Calculated properties

α-cristobalite SiO2(101) slab with 4.9 single Si–OH groups per square nanometer of surface, reaction O-SiH3* + iPrOH → O-SiH2(OiPr)* + H2 (co-reactant's ligand exchange; following O-H* + SiH3(NiPr2) → O-SiH3* + HNiPr2; the grafted Si is bonded to one O of the surface), 1.63 nm² supercell by transition-state theory on HSE06-D3(BJ)//r²SCAN+rVV10 with a CCSD(T) cluster correction (remark: r2SCAN+rVV10 missed its lab check on barriers; a higher saddle may lie on the way) → log_10 k(300 °C) for barrier crossing by the adsorbed reactant (k in s⁻¹) -2.0, log_10 k(400 °C) for barrier crossing by the adsorbed reactant (k in s⁻¹) 0.0
otherwise clean Ge(001)-2×1, reaction C3H7* → H* + C3H6(g) (β-hydride elimination; the group's β H atom goes to a surface Ge atom that is two bonds from its site) at the two atoms of one dimer (Ge-C3H7 and Ge-H), 2.56 nm² cell by transition-state theory on RPBE//r²SCAN+rVV10 (remark: not checked against measurements) → log10(k/s⁻¹) at 300 °C 0.3, log10(k/s⁻¹) at 400 °C 2.2, log10(k/s⁻¹) at 500 °C 3.6